molybdenum (110) (clean starting surface, added bromine coverage 7.2 nm⁻²), recoil ejection of MoBr from the surface, MoBr kicked as a unit along the outward surface normal, shared ligands included, bound by 10 Mo-Mo, 1 Mo-Br and 2 Br-Mo bonds, Mo 2.07 Å below the topmost atom, 0.84 nm² supercell, T = 0 K, one 11.04 eV recoil trajectory
functional: r²SCAN molecular dynamics
normal kinetic energy of MoBr at 15.76 fs: 9.86 eV
normal kinetic energy of MoBr at 32.77 fs: 7.38 eV
normal kinetic energy of MoBr at 51.35 fs: 5.39 eV
normal kinetic energy of MoBr at 71.94 fs: 4.22 eV
normal kinetic energy of MoBr at 99 fs: 3.04 eV
normal kinetic energy of MoBr at 128.31 fs: 2.12 eV

amorphous In-Ga mixed oxide with a molar In-to-Ga ratio of 1:1, In atom (bonded to 5 O; to 6 O without the defect; 2.42 Å from the defect) at an O vacancy (charge 0; the missing O was bonded to 3 In and 1 Ga; nearest metals Ga at 1.5 Å, In at 2.0 Å, In at 2.4 Å, In at 2.5 Å and Ga at 3.5 Å)
functional: DFT-r2SCAN
remark: such values missed their lab check, which had only other elements; a learned potential made the glass
C_Q(¹¹⁵In): 192 MHz
ηQ: 0.41

amorphous InGaZnO₄ with a surface OH density of 6.9 nm⁻², band of the O-H stretch of OH bonded to Ga and In (mixed with the O-H stretch of OH bonded to two Zn; one mode per cell) at the reacting site after the step O-H* + O-SiH3* → (O)2SiH2* + H2 (earlier: SiH3(NiPr2) binds at O-H and loses NiPr2 as HNiPr2), supercell cross-section 1.2 nm²
functional: rev-vdW-DF2
remark: such values missed their lab check in r2SCAN+rVV10; one small patch, and a learned potential made the glass; the product may have lower forms
harmonic vibrational frequency: 3635 cm⁻¹

ZrO₂(1̄11) (monoclinic, hydroxylated, bridging OH at 4.5 nm⁻²), surface Zr atom (bonded to 8 O; 1.9 Å below the adsorbate-free surface's top heavy atom) beside intact adsorbed SiMe3(OEt), 0.75 nm⁻² coverage
functional: HSE06 ΔSCF on r²SCAN+rVV10 geometries
remark: its lab check passed, but had no case like this; a bond of the surface opens; less sure for a transition metal in a compound
Zr 3d5/2 binding energy shift relative to the substrate peak: 0.16 eV

ordered AlSb₀.₅As₀.₅ [No. 115], interstitial Ti (Tiᵢ), ordered alloy, at the chemical-potential limit that minimizes the defect formation energy, μ_Ti = -1.17 eV referenced to the element
functional: r²SCAN+rVV10 with HSE06 band edges
remark: a lower state may be missing; not checked against measurements
formation energy E_f of the defect with charge +2 for a Fermi level at the top of the valence band: 0.65 eV
formation energy E_f of the defect with charge +1 for a Fermi level at the top of the valence band: 1.10 eV
formation energy for EF in the middle of the band gap: 1.77 eV

Cl-terminated Ge(100)-(2×1) (one Cl on each dimer atom) after adsorption of 3.1 O per nm², reaction H2O(g) → O(surface) + H2(g), 1.28 nm^2 surface supercell
functional: rev-vdW-DF2//r²SCAN+rVV10
remark: r2SCAN+rVV10 missed its lab check on metals; a rebuilt layer, which a real surface needn't reach
ΔEr averaged over coverage from 0 to this value: 0.14 eV

amorphous In-Zn mixed oxide with a molar In-to-Zn ratio of 1:1, H atom (of a hydroxyl; nearest O at 1.020 and 1.58 Å; its O has In at 2.20 Å (which has 6 O), In at 2.22 Å (6 O), In at 2.37 Å (6 O)) at interstitial H (charge -1; as a hydroxyl; nearest metals In at 2.5 Å, In at 2.5 Å, In at 2.7 Å, Zn at 2.8 Å and In at 2.9 Å)
functional: DFT-r2SCAN
remark: such values missed their lab check, which had only other elements; a learned potential made the glass; it may ionize in a larger cell; metals trap two of the electrons, and in HSE06 such forms are almost never as stable as charge +1
²H quadrupolar coupling constant (C_Q): 0.152 MHz
ηQ: 0.01

TaC [No. 225], free-standing 0.42 nm diameter [110] nanowire, 4-atom Ta₂C₂ repeat unit, axial transport at 300 K
functional: RPBE on rescaled r²SCAN geometries
remark: not checked against measurements; very sensitive to the Fermi level
G_ball: 0.733 G₀
area-normalized ballistic conductance: 0.397 ×10¹⁵ S/m²
ballistic G/A as a fraction of the bulk value: 0.375
electrical conductivity normalized to the bulk value for the same constant relaxation time: 0.155
percentage of ballistic conductance carried by majority-spin electrons: 100 %